Simulation summary

## isolated neutral Mo–Hg diatomic system, lowest electronic state found, relative to the separated-atom limit
scalar-relativistic r2SCAN results
remark: not checked against measurements
interaction energy (2.6 Å apart): -0.094 eV
interaction energy (2.8 Å apart): -0.287 eV